compound; space group; method; calculated band gap [eV]
Ti₂TeSe; P2₁/c, #14; HSE06; 0.44
potassium copper plutonium chloride KCuPuCl₆; P1̄, #2; r²SCAN+U+rVV10; 0.00
Na₄Cd₂Si₃O₁₀; C2/c, #15; HSE06; 4.47
cesium sulfide Cs₂S₂; Immm, #71; GW (G0W0 from r²SCAN); 3.93
InAsO4; I41/a; HSE06; 3.42
La3NiRh2InSn2; Amm2; HSE06; 0.00
thallium silver indium chloride TlAgIn₂Cl₈; R3̄, #148; r²SCAN+rVV10; 2.97
VNi6Al; P4/mmm; r2SCAN; 0.00